- Si substituting for Ni at the coincidence interface of Si-terminated NiSi2(111) with N-terminated TiN(111), antisite defect on the most open Ni site, 0.88 nm² of interface per antisite atom, 7:12 commensurate surface cells, in-plane rotation 10.9°, TiN strained -2.8% and -2.8%: r2SCAN meta-GGA (remark: not checked against measurements; an idealized interface, with no sites tried inside the TiN) segregation energy from a substitutional site in bulk NiSi2 (negative if bound) -1.54 eV
- Co substituting for Ni at the Σ11 (113)[1-10] symmetric tilt grain boundary in fluorite NiSi2, substituting on the most compressed Ni site, one solute atom per 0.72 nm²: r2SCAN meta-GGA (remark: not checked against measurements) segregation energy from a substitutional site in bulk NiSi2 (negative if bound) 0.23 eV
- P incorporated on the Si sublattice at the NiSi2/3C-SiC coincidence interface (both crystals (111)-oriented and Si-terminated), solute substitution for Si at a distance of 2.6 Å from the interface plane, one solute per 1.13 nm², 9:13 surface-cell coincidence, 13.9° rotation, strain on SiC 2.9% and 2.9%: r2SCAN meta-GGA (remark: not checked against measurements; an idealized interface, with no sites tried inside the SiC) segregation energy from a substitutional site in bulk NiSi2 (negative if bound) 0.12 eV
- S on a Si site at the Si-terminated NiSi2(111)/O-terminated α-quartz SiO2(0001) coincidence interface, area per solute 0.88 nm², supercell with 7:4 surface cells, rotation angle 19.1°, in-plane strains in SiO2 of 2.4% and 2.4%: RPBE (remark: not checked against measurements; an idealized interface, with no sites tried inside the SiO2; the partner has distorted; the solute relaxes over 1 Å off that site) segregation energy from a substitutional site in bulk NiSi2 (negative if bound) (most stable site) -1.61 eV